First-principles data

amorphous oxide with a metal composition of In:Ga:Zn = 2:2:1, O atom (bonded to 2 In and 1 Zn; 3.84 Å from the defect) at interstitial H (charge -1; as a hydroxyl; nearest metals Zn at 2.4 Å, Zn at 2.5 Å, In at 2.8 Å, In at 2.9 Å and In at 2.9 Å) / HSE06 on r2SCAN geometries (remark: such values missed their lab check; a learned potential made the glass; metals trap two of the electrons, and in HSE06 such forms are almost never as stable as charge +1; includes a lasting rearrangement of the glass) / ¹⁷O NMR quadrupolar coupling parameter C_Q: -3.93 MHz
amorphous oxide with a metal composition of In:Ga:Zn = 10:1:1, O atom (bonded to 3 In; 3.43 Å from the defect) at an O vacancy (charge 0; the missing O was bonded to 4 In; nearest metals In at 2.0 Å, In at 2.0 Å, In at 2.5 Å, In at 3.0 Å and Zn at 3.4 Å) / HSE06 on r2SCAN geometries (remark: such values missed their lab check; a learned potential made the glass; it may ionize in a larger cell) / ¹⁷O NMR quadrupolar coupling parameter C_Q: 6.55 MHz